First-principles data

Within DFT-HSE06, SrCaO4(0 0 1) surface (space group C2/m) (top layer O, then Ca, from the bulk band edges) is found to have an electron affinity of 0.62 eV. The (010) surface of Cu3Si (space group Pmmn) (ending in half a plane of Cu over CuSi) was studied in DFT-r2SCAN, where its electron work function equals 4.59 eV. Within DFT-r2SCAN, neutral V_Al in AlHf2 (space group I4/mcm) (Al-rich) is found to have an E_form of 2.41 eV. Neutral V_Cr in HfCr3Cu2S8 (space group Pmna) (site 4g at 0.25 0.75 0.25, Cr-rich) was studied in DFT-r2SCAN, where its E_form equals 4.86 eV. Within DFT-HSE06, B4C(0 0 1) surface (space group Cm) (top layer 2 B, then 2 B, 2 B and B, from the bulk band edges) is found to have an electron affinity of 2.80 eV. V_Al in AlCdSbTe (space group R3m) was studied in r2SCAN+rVV10 with HSE06 band edges (remark: further charges may be stable), where its zero-phonon line (ZPL) for hole capture at q = -3 equals 1.16 eV, its Franck-Condon shift dFC for capture of a hole by a center of charge -3 equals 0.16 eV, its average phonon energy ⟨ħω⟩ for hole trapping at a defect of charge -3 equals 21 meV, its HR factor S, lower limit (h⁺ capture, charge state -3) equals 7.7, its classical NMP hole-capture barrier (initial charge state -3) equals 1.57 eV and its vertical emission energy for radiative hole capture by the -3 state equals 1.00 eV. Within r2SCAN+rVV10, InCuTeS(0 1 0) surface (space group Cc) (top layer Cu, then S) is found to have a shift of the outer Cu atoms toward the vacuum, relative to the slab midplane of -0.78 Å. Within DFT-HSE06, the Sn_Hf–S_O complex in m-HfO2 (remark: a level of S_O–Sn_Hf may be missing) is found to have a charge-state transition level (4+/2+) referenced to the VBM of 1.57 eV, a charge-state transition level (4+/2+) under the CBM of 4.12 eV, a charge-state transition level (2+/0) referenced to the VBM of 1.79 eV, a charge-state transition level (2+/0) under the CBM of 3.89 eV, a charge-state transition level (0/2−) referenced to the VBM of 4.59 eV and a charge-state transition level (0/2−) under the CBM of 1.10 eV. Within DFT-r2SCAN, PtLa2CaO6(0 1 0) surface (space group P2_1/c) (top layer O, then O and La) is found to have a surface formation energy of 1.37 J/m2. Within r2SCAN+rVV10, Mo2Se3S(0001) surface (space group P-6m2) (top layer Se, then Mo, Se and S, from the bulk band edges) is found to have an electron affinity of 4.82 eV. Within DD-RSH-CAM, Al on Mg's site in Mg3HgO4 (space group Cmmm) (site 2a at 0 0 0) is found to have a charge-state transition level (+/0) referenced to the VBM of 3.30 eV and a charge-state transition level (+/0) under the CBM of 0.00 eV. Interstitial S in TlTaS3 (space group Pnma) was studied in r2SCAN with HSE06 band edges (remark: further charges may be stable), where its zero-phonon line energy E_ZPL for capture of an electron by the defect with charge +1 equals 0.60 eV, its E_rel (e⁻ capture at q = +1) equals 0.54 eV, its avg. phonon energy (e⁻ capture at q = +1) equals 30 meV, its lower-bound estimate of the Huang–Rhys parameter S for electron trapping in charge state +1 equals 18.2 and its classical barrier for nonradiative electron capture in the +1 charge state equals 0.00 eV.